{"compound": "ordered Ga0.75Al0.25P", "space_group": "Pmm2, no. 25", "method": "r²SCAN", "lowest zone-center optical phonon frequency (negative if imaginary) [cm-1]": 97.62, "Tr(κL)/3 at 300 K [W/mK]": 49.45, "isotropic average of the lattice thermal conductivity tensor at 300 K in the absence of isotopic disorder [W/mK]": 50.86}
{"compound": "Cu2HgSiS2Se2", "space_group": "Fmm2, no. 42", "method": "GGA-PBEsol", "lowest zone-center optical phonon frequency (negative if imaginary) [cm-1]": 33.01, "Tr(κL)/3 at 300 K [W/mK]": 1.609, "isotropic average of the lattice thermal conductivity tensor at 300 K in the absence of isotopic disorder [W/mK]": 1.621}
{"compound": "Cu2TeBr6", "space_group": "R-3, no. 148", "system": "+2.4% uniaxial strain along [1-100]", "method": "HSE06+D3", "lowest zone-center optical phonon frequency (negative if imaginary) [cm-1]": 39.57}
{"compound": "TaIr", "space_group": "P4/mmm, no. 123", "system": "+0.5% uniaxial strain along [100]", "method": "HSE06", "lowest zone-center optical phonon frequency (negative if imaginary) [cm-1]": 125.2}